Calculated properties

We ran r2SCAN meta-GGA on Ti<sub>6</sub>MoRu (I4/mmm) and found that its size of the Ru NMR quadrupolar coupling C<sub>Q</sub> is 17.0 MHz and its position of the highest-frequency peak in the ruthenium NQR spectrum is 5.10 MHz. When La<sub>2</sub>NiO<sub>4</sub> (I4/mmm) is calculated with r2SCAN+U, the size of the Ni NMR quadrupolar coupling C<sub>Q</sub> is 42.0 MHz and the position of the highest-frequency peak in the nickel NQR spectrum is 21.0 MHz.